DFT results

With LDA, we obtain for Sr2Br2ClI (space group P3m1) (remark: doubtful: the cell and its end members may not have kept one structure) an energy of mixing from Sr2Br3I and Sr2Cl3I in the P-6m2 structure of 8.208 meV/atom.